First-principles data

rhombohedral PbZrCaSrO6 in No. 146, ε_[1-100] = +1.6%, uniaxial | evGW0@PBEsol | calculated E_g 3.8 eV
orthorhombic Mo3Ta in No. 71, under +4.5% shear between [010] and [001] | r2SCAN+D3(BJ)-ATM | calculated E_g 0.0 eV
orthorhombic HfSc2N in No. 71, (001) biaxial strain, ε = +2.4% | r2SCAN | calculated E_g 0.0 eV
tetragonal Zn4MgO5 in No. 139, (100) biaxial strain, ε = -0.75% | HSE06 | calculated E_g 3.1 eV [lab value: Zn0.8Mg0.2O (alloy, wurtzite, P63mc): optical gap = 3.75 eV (film, 300 K, nominal composition, Mg fraction 0.1725 by EDX, Tauc plot of absorption)]
BiScSeTe2 in R-3m | HSE06 | calculated E_g 1.2 eV
rhombohedral CuSr2O2Br in No. 166 | LDA | calculated E_g 2.5 eV
monoclinic CuRhTi in No. 15, (010) biaxial strain, ε = +4.5% | HSE06 | calculated E_g 0.0 eV
ZrGeO4 in I41/a, +3% biaxial strain in the (001) plane | DD-r2SCANH | calculated E_g 6.1 eV
Ba2AlAsO6 in Fm-3m | QSGW | calculated E_g 3.7 eV
ZnGeP2 in P-4m2, +2% biaxial strain in the (001) plane | HSE06 | calculated E_g 0.9 eV [lab value: unstrained ZnGeP2 (chalcopyrite, I-42d): band gap = 2.2 eV (298 K)]
orthorhombic Al3AsSb2 in No. 25, in the Ga3AsSb2 lattice | PBEsol | calculated E_g 0.6 eV
orthorhombic Ga2In4P3Sb3 in No. 25 | MGGAC | calculated E_g 0.7 eV
Ga2Al3As5 in Cm | HSE06 | calculated E_g 2.1 eV
orthorhombic SnSe in No. 62 | HSE06 | calculated E_g 1.1 eV [lab value: band gap = 0.88 eV (B29)]
hexagonal GaB2 in No. 191, in the AlB2 lattice | HSE06 | calculated E_g 0.0 eV
rhombohedral Sn2Zn2SeTe3 in No. 160 | HSE12s+SOC | calculated E_g 0.0 eV
V4Cr in R-3m | PBEsol+DMFT | calculated E_g 0.0 eV
B1 NaH | HSEsol | calculated E_g 4.7 eV
orthorhombic W5Mo3 in No. 25 | PBEsol | calculated E_g 0.0 eV
Sc2Mn3Ir in R-3m | PBEsol | calculated E_g 0.0 eV
orthorhombic Sn3Rh2Ge in No. 42, in the Rh2InSn3 lattice | TPSS | calculated E_g 0.0 eV
rhombohedral Y4Sr2BaO9 in No. 146 | HSE06 | calculated E_g 5.1 eV
monoclinic SnCdAg2Se2S2 in No. 6 | HSE06 | calculated E_g 0.3 eV
tetragonal SrN2 in No. 139 | r2SCAN+rVV10 | calculated E_g 0.0 eV
cubic CuIr7 in No. 225 | HSE12+SOC | calculated E_g 0.0 eV
cubic BaNaAs in No. 216 | CAM-B3LYP | calculated E_g 4.0 eV
Mg5ZnS2Te4 in Cm | rMGGAC | calculated E_g 2.8 eV
orthorhombic Ge5C in No. 44 | optB88-vdW | calculated E_g 0.0 eV
Al4N2PSb in Pm, +1.5% uniaxial strain along [001], other dimensions held | HSE12 | calculated E_g 0.0 eV
rhombohedral Al4InN2P3 in No. 160, (10-10) biaxial strain, ε = +3% | r2SCAN+rVV10 | calculated E_g 0.0 eV
monoclinic In2ZnCu2S5 in No. 8 | HSE06 | calculated E_g 1.2 eV
tetragonal BeSiN2 in No. 122 | DD-RSH-CAM | calculated E_g 7.4 eV